La2Rh3AlSi4 [P-4m2], neutral Si vacancy (site 2 of 3), 30-atom cell / r2SCAN / mean outward relaxation of the nearest neighbours around the defect -0.123 angstrom / greatest distance moved by any host atom 0.124 angstrom